| crystal | theory | remark | acceptor ionization energy E_A [eV] |
|---|---|---|---|
| GaSe doped to 10^18.3 atoms/cm³ with cadmium and to 10^20.3 atoms/cm³ with oxygen (grown at 900 °C, anion share 1) | HSE06 with PBEsol spin-orbit shift | - | 0.256 |
| magnesium-doped GaAs containing 35 mol% GaP, with a dopant concentration of 10^18.8 cm⁻³, after growth in 10^−1 bar of hydrogen at 1000 °C and anion share 0.75 followed by annealing at 475 °C | HSE (33% exact exchange) with charged-cell correction | - | 0.0273 |
| gallium-doped GeO₂ with a dopant concentration of 10^15 cm⁻³, annealed at 1300 °C after growth at 1300 °C, an anion share of 1 and a hydrogen partial pressure of 10^0 bar | VASP (PBEsol with hybrid band edges) | hydrogen from H2 or its compound with the anion, whichever gives it the lower chemical potential | 0.178 |
| Cu2O, doped with 10^15 cm⁻³ Na, grown at 670 °C with anion share 0.4 | VASP (PBEsol with hybrid band edges) | - | 0.145 |